Simulation summary

niobium chromium telluride NbCrTe₅ (P2₁/m, monoclinic), (010)-oriented surface, thickness t = 7.6 Å by DFT (PBEsol) -> electron work function 4.9 eV
La3Pt4Ge2 (C2/m), (010) surface, 4.3 Å film by vdW-DF-cx -> electron work function 3.0 eV
MoNi2 (P6/mmm), (10-11) surface, 10.2 Å film by GAM -> electron work function 4.6 eV
V₄Pd₅ intermetallic (I4/mmm, tetragonal), (001)-oriented surface, thickness t = 7.4 Å by MVS -> electron work function 4.3 eV
CrNbCN (112̄0) surface (R3m, rhombohedral), thickness t = 7.6 Å by DFT (r2SCAN) (remark: doubtful) -> electron work function 4.1 eV
indium telluride In₂Te (P3̄m1, trigonal), (0001)-oriented surface, thickness t = 16.6 Å by DFT-LDA -> electron work function 4.2 eV
nickel silicide Ni₃Si₄ (C2/m, monoclinic), (010)-oriented surface, thickness t = 3.6 Å by DFT-LDA -> electron work function 5.0 eV
Pd₃Ag₂Sn intermetallic (Cmmm, orthorhombic), (010)-oriented surface, thickness t = 18.4 Å by MGGAC -> electron work function 4.4 eV
MoCr intermetallic (Fd3̄m, cubic), (111)-oriented surface, thickness t = 13.8 Å by DFT-LDA -> electron work function 4.5 eV
titanium rhodium silicide TiRh₂Si (I4/mmm, tetragonal), (100)-oriented surface, thickness t = 7.8 Å by TM -> electron work function 4.3 eV
Ag₂H₂F₅ (100) surface (Immm, orthorhombic), thickness t = 5.3 Å by DFT (r2SCAN) -> electron work function 6.9 eV
palladium telluride Pd₃Te₂, film, in (010) orientation,, roughly 11 angstroms thick by GAM -> electron work function 4.4 eV
Sc2TiAs3 (I4/mmm), (110) surface, 10.6 Å film by DFT (r2SCAN) -> electron work function 4.0 eV
potassium silver indium chloride KAgInCl₆ (C2, monoclinic), (100)-oriented surface, thickness t = 3.5 Å by DFT (r2SCAN) -> electron work function 6.4 eV
tantalum chromium boride TaCrB₄ (P6/mmm, hexagonal), (112̄0)-oriented surface, thickness t = 4.6 Å by DFT (PBEsol) -> electron work function 5.2 eV
Ni4AgAl5 (P4/mmm), (101) surface, 11.3 Å film by TM -> electron work function 4.4 eV